Task: estimate the HSE06 result for a substitutional Li impurity ($\mathrm{Li_{C}}$) in cubic diamond (C) (charge +1, spin 1, about C3v symmetry, nucleus: Li with 10 C at 1.73 to 2.43 Å, part of the defect, 1.73 Å from the atom with the most spin) (remark: may be spin-contaminated).
Answer: a$_{iso}$(⁷Li) 76.5 MHz, dipolar HFCC A$_{dip}$ of ⁷Li (A∥ = A$_{iso}$ + 2A_dip) -6.59 MHz, nuclear quadrupole coupling constant of lithium-7 -0.09 MHz, Voronoi spin population of the atom 0.223 electrons, s-orbital spin population in the atom's PAW sphere 0.019 electrons and PAW-sphere p spin population of the atom 0.067 electrons

Q: What does PBEsol on HSE06 geometries give for Fe on Ga's site next to interstitial Li in wurtzite GaN [P63mc] (charge +1, spin 5/2, about Cs symmetry, nucleus: Li with 3 N at 1.93 to 1.94 Å and 6 Ga at 2.31 to 2.40 Å, part of the defect, 3.92 Å from the atom with the most spin)?
A: The a$_{iso}$(⁷Li) is 1.65 MHz, the dipolar HFCC A$_{dip}$ of ⁷Li (A∥ = A$_{iso}$ + 2A_dip) is 0.64 MHz, the nuclear quadrupole coupling constant of lithium-7 is -0.17 MHz and the Voronoi spin population of the atom is 0.015 electrons.

Task: estimate the r²SCAN on HSE06 geometries result for the In–Li complex ($\mathrm{In_{Ga}}$–$\mathrm{Li_{Ga}}$) in monoclinic Ga$_{2}$O$_{3}$ (charge -1, spin 1/2, on the Ga site with 4 O at a mean 1.84 Å and the Ga site with 6 O at a mean 2.00 Å, about C1 symmetry, nucleus: Li with 4 O at 1.83 to 2.00 Å, part of the defect, 2.0 Å from the atom with the most spin).
Answer: a$_{iso}$(⁷Li) -3.80 MHz, dipolar HFCC A$_{dip}$ of ⁷Li (A∥ = A$_{iso}$ + 2A_dip) 2.52 MHz, nuclear quadrupole coupling constant of lithium-7 -0.20 MHz and Voronoi spin population of the atom -0.003 electrons

Task: estimate the DD-PBE0 on HSE06 geometries result for Li on Zn's site next to S on O's site in wurtzite ZnO [P63mc] (charge 0, spin 1/2, about Cs symmetry, nucleus: Li with 3 O at 1.87 to 1.88 Å and 1 S at 2.43 Å, part of the defect, 2.43 Å from the atom with the most spin) (remark: this charge is never the stable one).
Answer: a$_{iso}$(⁷Li) -4.62 MHz, dipolar HFCC A$_{dip}$ of ⁷Li (A∥ = A$_{iso}$ + 2A_dip) 2.01 MHz, nuclear quadrupole coupling constant of lithium-7 -0.39 MHz and Voronoi spin population of the atom 0.028 electrons